Computed values

* spinel Co3O4, temperature: 1200: PET-OMat average coefficient of linear thermal expansion between 300 K and 1200 K from MD simulations using a universal machine-learning potential 13.8 ×10⁻⁶ K⁻¹, α_max − α_min among the a, b and c axes (300 K to 1200 K, uMLIP-MD) 0.0 ×10⁻⁶ K⁻¹
* Ba3Ga2Al2O9 (C2), temperature: 1200: PET-MAD average coefficient of linear thermal expansion between 300 K and 1200 K from MD simulations using a universal machine-learning potential 8.7 ×10⁻⁶ K⁻¹, α_max − α_min among the a, b and c axes (300 K to 1200 K, uMLIP-MD) 10.8 ×10⁻⁶ K⁻¹
* Cu2NiO3 (C2/m), temperature: 1200: PET-OMat, by classical dynamics average coefficient of linear thermal expansion between 300 K and 1200 K from MD simulations using a universal machine-learning potential 15.6 ×10⁻⁶ K⁻¹
* CsTaWO6 (Ima2), temperature: 1200: PET-MAD average coefficient of linear thermal expansion between 300 K and 1200 K from MD simulations using a universal machine-learning potential 6.3 ×10⁻⁶ K⁻¹
* Sc5Mg3Rh2Cd2 (F-43m), temperature: 1200: PET-MAD average coefficient of linear thermal expansion between 300 K and 1200 K from MD simulations using a universal machine-learning potential 14.3 ×10⁻⁶ K⁻¹, α_max − α_min among the a, b and c axes (300 K to 1200 K, uMLIP-MD) 0.0 ×10⁻⁶ K⁻¹